DFT results

With LDA, we obtain for the (110) surface of Co3Cu2Al8 [Cmmm] (19.6 Å film) a mean density of states in a window of roughly ±0.2 eV centred on E$_{F}$ of 0.396 states/eV per atom.
Calculations on Zr$_{3}$W$_{3}$Al$_{2}$C$_{4}$ [P3m1, no. 156] with SOGGA yield a mean density of states in a window of roughly ±0.4 eV centred on E$_{F}$ of 0.429 states/eV per atom.
Calculations on CaPb$_{7}$Se$_{8}$ [Fmm2, no. 42] (short dopant–dopant distance) with HSE06 yield a theoretical maximum gap around the Fermi energy of 0.957 eV and a theoretical energy gap between occupied and unoccupied states of 0.957 eV.
With HSE06, we obtain for the (100) face of AuAg$_{5}$Zn$_{6}$ [C2/m, no. 12] (6.8 Å thick) (remark: doubtful: the k-mesh, or the interpolation on it, may be too coarse) a mean density of states in a window of roughly ±0.2 eV centred on E$_{F}$ of 0.343 states/eV per atom.
Calculations on V$_{2}$TiO$_{5}$ [Cmcm, no. 63] with HSE06 yield a theoretical bandgap energy of 1.84 eV.
With BEEF-vdW, we obtain for the As$_{\mathrm{Sn}}$ defect in La$_{5}$AuSn$_{2}$ [Pbam, no. 55] (on 1 of 8 sublattice sites) a mean density of states in a window of roughly ±0.4 eV centred on E$_{F}$ of 1.158 states/eV per atom.
Calculations on the (100) face of LiAgMoO$_{4}$ [I$\bar{4}$, no. 82] (10.1 Å thick) with HSE06 yield a theoretical direct band gap of 4.551 eV.
Calculations on ZrW$_{4}$Mo$_{5}$ [P4/mmm, no. 123] with PBEsol (remark: without LO-TO splitting) yield a highest Γ-point phonon frequency of 265 cm-1.
Calculations on NbPd$_{3}$Zn$_{2}$ [P4/mmm, no. 123] with PET-OMAD-S (machine-learned potential) yield a single-crystal elastic constant C44 of 97.34 GPa, a Voigt-Reuss-Hill Poisson ratio ν$_{VRH}$ of 0.324, a longitudinal sound velocity v$_{l}$ (polycrystalline) of 4.951 km s⁻¹, a transverse acoustic velocity v$_{T}$ in polycrystalline form of 2.526 km s⁻¹ and an elastic Debye temperature θ$_{D}$ of 346.3 K.
With BLYP, we obtain for the Re$_{\mathrm{Fe}}$ defect in LiLa$_{2}$FeO$_{6}$ [R$\bar{3}$, no. 148] (on 1 of 4 sublattice sites) (remark: not the ground state) a net spin magnetisation per cell of 7 μ_B and a maximum spin magnetic moment on a single atom of 1.954 μ_B.
Calculations on the (100) face of LaAuAgGe$_{2}$ [I$\bar{4}$m2, no. 119] (4.4 Å thick) with HSE06 yield a mean density of states in a window of roughly ±0.2 eV centred on E$_{F}$ of 0.340 states/eV per atom.
With r2SCAN+rVV10, we obtain for the neutral V$_{\mathrm{Pb}}$ defect in Y$_{5}$NiPb$_{3}$ [P6$_{3}$/mcm, no. 193] (36-atom host supercell, chemical potentials taken from the elemental phases) a ΔE$_{f}$ of 3.13 eV.